Computed values

a-In–Ga–Zn–O with cation ratio In:Ga:Zn = 1:4:1, Ga atom (bonded to 5 O; to 4 O without the defect; 2.74 Å from the defect) at an O vacancy (charge +2; the missing O was bonded to 1 In, 1 Ga and 1 Zn; nearest metals Zn at 2.2 Å, In at 2.4 Å, Ga at 2.7 Å, Ga at 3.2 Å and Ga at 3.8 Å); r²SCAN (remark: such values missed their lab check; a learned potential made the glass); ⁷¹Ga QCC (C_Q) 23.3 MHz; asymmetry ηQ of the quadrupole coupling tensor 0.29